Calculated properties

Q: What does r2SCAN give for Hf6WO6N6 (R-3)?
A: The formation enthalpy is -2.53 eV atom⁻¹.

Task: estimate the r2SCAN+rVV10 result for PbGe4Si3 (I-42m).
Answer: formation enthalpy 0.12 eV atom⁻¹

Q: What does r2SCAN give for BaY6Si3B6O24F2 (P3m1)?
A: The formation enthalpy is -3.37 eV atom⁻¹.

Task: estimate the r2SCAN+rVV10 result for KBa3AgHgBi2 (Pmm2).
Answer: formation enthalpy -0.76 eV atom⁻¹

Q: What does r2SCAN give for Zr4N3 (I4/mmm)?
A: The formation enthalpy is -1.65 eV atom⁻¹.

Q: What does r2SCAN give for HfZr2Ta2O11 (Pnma)?
A: The formation enthalpy is -3.44 eV atom⁻¹.

Q: What does r2SCAN+rVV10 give for BiAsTe3 (R3m)?
A: The formation enthalpy is -0.11 eV atom⁻¹.

Task: estimate the r2SCAN result for Bi2SnS4 (R-3m).
Answer: formation enthalpy -0.40 eV atom⁻¹

Q: What does r2SCAN give for LiBO2 (Pca21)?
A: The formation enthalpy is -2.56 eV atom⁻¹.
In experiments on LiBO2 (P21/c), the formation enthalpy is -1032.2 kJ/mol (298.15 K).

Q: What does r2SCAN+U give for ScWO4 (Cmmm)?
A: The formation enthalpy is -2.92 eV atom⁻¹.

Task: estimate the r2SCAN result for La2Ti5O13 (C2).
Answer: formation enthalpy -3.41 eV atom⁻¹

Q: What does r2SCAN+rVV10 give for AgCd4P11 (F-43m)?
A: The formation enthalpy is -0.02 eV atom⁻¹.

Task: estimate the r2SCAN+rVV10 result for rhombohedral BN.
Answer: formation enthalpy -1.41 eV atom⁻¹
When it is measured, the formation enthalpy is -247.6 kJ/mol (r-BN (rhombohedral), 298 K, derived from measured w-BN to r-BN transformation enthalpy, transformation enthalpy calorimetry).

Task: estimate the r2SCAN+U result for AgPb2IO6 (Pa-3).
Answer: formation enthalpy -0.82 eV atom⁻¹

Q: What does r2SCAN give for La4Ta4W5O27 (P-3c1)?
A: The formation enthalpy is -2.89 eV atom⁻¹.

Q: What does r2SCANh give for Ni5MnTi2O12 (R3)?
A: The formation enthalpy is -2.04 eV atom⁻¹.

Task: estimate the r2SCAN result for Pd3BH (R3c).
Answer: formation enthalpy -0.19 eV atom⁻¹

Task: estimate the r2SCAN result for Sr5Ru2O9 (I4/mmm).
Answer: formation enthalpy -2.42 eV atom⁻¹

Q: What does r2SCAN+rVV10 give for Si3C (P-4m2)?
A: The formation enthalpy is 0.25 eV atom⁻¹.

Task: estimate the r2SCAN+rVV10 result for Ag3Cd3GaTe6 (R3).
Answer: formation enthalpy -0.28 eV atom⁻¹

Q: What does r2SCAN give for HgGaAlGeAs4 (I-4)?
A: The formation enthalpy is -0.26 eV atom⁻¹.

Q: What does PBEsol give for ScNb2MoC3H (P4/mmm)?
A: The formation enthalpy is -0.47 eV atom⁻¹.

Task: estimate the r2SCAN+rVV10 result for ScSbTe3 (R3m).
Answer: formation enthalpy -0.77 eV atom⁻¹

Task: estimate the r2SCAN result for MoReSi2 (P21).
Answer: formation enthalpy -0.31 eV atom⁻¹

Q: What does r2SCAN+rVV10 give for Cs2InSe2I (I-4m2)?
A: The formation enthalpy is -1.32 eV atom⁻¹.

Task: estimate the r2SCAN+U result for Cu2SO4 (Fddd).
Answer: formation enthalpy -1.10 eV atom⁻¹
In the lab, Cu2SO4 (Fddd) shows a formation enthalpy of -748 kJ/mol, or -1.11 eV/atom (298.15 K).

Q: What does r2SCAN+rVV10 give for Sr7Y2O10 (R-3m)?
A: The formation enthalpy is -3.26 eV atom⁻¹.

Task: estimate the r2SCAN result for Ba2YbSc2S6 (C2/c).
Answer: formation enthalpy -2.31 eV atom⁻¹

Task: estimate the r2SCAN result for CaZn2Ga2P4 (R-3m).
Answer: formation enthalpy -0.59 eV atom⁻¹

Task: estimate the r2SCAN result for YTi3B8 (P6/mmm).
Answer: formation enthalpy -0.98 eV atom⁻¹

Task: estimate the r2SCAN+rVV10 result for Cs2PtTe4Se12 (P-4b2).
Answer: formation enthalpy -0.32 eV atom⁻¹

Q: What does r2SCAN give for La3Ti2Ge4N11 (P42bc)?
A: The formation enthalpy is -1.01 eV atom⁻¹.